Calculated properties

## Ir2TbSi2 (I4/mmm), (100) face, film 8.1 angstroms in thickness
r²SCAN results
remark: doubtful: it includes the strain energy of another functional's geometry
E_surf: 2.19 J/m²

## Mo2WTa2 (Fmm2), (010) face, film 9.1 angstroms in thickness
PET-MAD-S 1.6 (machine-learned potential) results
E_surf: 2.84 J/m²

## Al2Pd8Sb (C2/m), (100) face, film 13.2 angstroms in thickness
HSE06 results
remark: doubtful: it includes the strain energy of another functional's geometry
E_surf: 1.56 J/m²

## CuIrTi4 (P4/mmm), (110) face, film 6.4 angstroms in thickness
r2SCAN+SOC results
E_surf: 2.19 J/m²

## W3RuIr2 (P4/mmm), (110) surface, 7.8 Å film
HISS results
remark: doubtful: it includes the strain energy of another functional's geometry
E_surf: 3.98 J/m²

## CoFe2 (P-3m1), (11-20) face, film 7.9 angstroms in thickness
HSE06 results
remark: doubtful: it includes the strain energy of another functional's geometry
E_surf: 2.35 J/m²

## ferrous pseudobrookite (Ti2FeO5), (001) face, film 15.0 angstroms in thickness
r²SCAN results
E_surf: 1.24 J/m²

## ScY2Mg (P4mm), (110) face, film 14.9 angstroms in thickness
PET-OMat-S (machine-learned potential) results
E_surf: 0.85 J/m²

## Mg3PtPd (Cmcm), (110) surface, 8.8 Å film
r²SCAN results
E_surf: 1.23 J/m²

## ZnCuRhHf (F-43m), (110) face, film 6.6 angstroms in thickness
HSE06 results
remark: doubtful: it includes the strain energy of another functional's geometry
E_surf: 1.63 J/m²

## Y5PdCu4 (P4/mmm), (110) surface, 9.7 Å film
HISS results
remark: doubtful: it includes the strain energy of another functional's geometry
E_surf: 1.15 J/m²

## SnAg2RaS4 (I222), (010) face, film 3.6 angstroms in thickness
r²SCAN results
E_surf: 0.29 J/m²

## ZrSc2N3 (Immm), (001) face, film 14.3 angstroms in thickness
r2SCAN+D3(BJ) results
E_surf: 3.18 J/m²

## MgCa4Sr (P4/mmm), (110) face, film 8.5 angstroms in thickness
HSE06 results
remark: doubtful: it includes the strain energy of another functional's geometry
E_surf: 0.46 J/m²

## NiPt3 (R-3m), (11-20) face, film 6.8 angstroms in thickness
PBEsol results
E_surf: 2.36 J/m²

## Pb4MgSe5 (C2/m), (110) face, film 12.0 angstroms in thickness
HSE06 results
E_surf: 0.34 J/m²

## Bi2NiO6 (P42/mnm), (001) face, film 19.5 angstroms in thickness
PBEsol results
E_surf: 1.05 J/m²

## Al4GaAsSb4 (R3m), (11-20) face, film 4.3 angstroms in thickness
PBEsol results
E_surf: 0.51 J/m²

## CuPt-ordered In2PAs (R3m), (11-20) face, film 6.3 angstroms in thickness
PBEsol results
E_surf: 0.65 J/m²

## Sr3SeTe2 (Immm), (001) face, film 20.6 angstroms in thickness
HSE06 results
E_surf: 0.57 J/m²

## Ga2Zn6Mg (Immm), (010) face, film 7.4 angstroms in thickness
SevenNet-0 (machine-learned potential) results
E_surf: 0.59 J/m²

## AgSbTe2 (Fd-3m), (110) face, film 15.0 angstroms in thickness
LDA results
remark: doubtful: it includes the strain energy of another functional's geometry
E_surf: 0.42 J/m²

## AgCs3F4 (Immm), (100) face, film 8.1 angstroms in thickness
PBEsol results
E_surf: 0.23 J/m²

## SrThCl6 (R-3), (10-10) surface, 7.8 Å film
SOGGA results
remark: doubtful: it includes the strain energy of another functional's geometry
E_surf: 0.08 J/m²

## In3Se2S2 (C2/m), (110) face, film 11.1 angstroms in thickness
r²SCAN results
E_surf: 0.44 J/m²

## Ni2Pt5Co2Fe (P4/mmm), (110) face, film 5.7 angstroms in thickness
HSE06 results
remark: doubtful: it includes the strain energy of another functional's geometry
E_surf: 1.86 J/m²

## La2Mg3Sr (P4/mmm), (101) face, film 15.1 angstroms in thickness
PET-OMat-S (machine-learned potential) results
E_surf: 0.67 J/m²

## In6P5As (C2), (100) face, film 6.3 angstroms in thickness
r²SCAN results
E_surf: 0.76 J/m²

## InZr2 (C2/m), (100) face, film 11.5 angstroms in thickness
MACE-MPA-0 (machine-learned potential) results
E_surf: 1.28 J/m²

## Ni3PdGeSi (P3m1), (11-20) face, film 5.9 angstroms in thickness
PBEsol results
E_surf: 1.75 J/m²

## AgScTe2O8 (Cmmm), (010) face, film 3.6 angstroms in thickness
MACE-MPA-0 (machine-learned potential) results
E_surf: 0.36 J/m²

## PtPd3Ge2 (C2/c), (001) face, film 7.6 angstroms in thickness
HSE06 results
remark: doubtful: it includes the strain energy of another functional's geometry
E_surf: 1.27 J/m²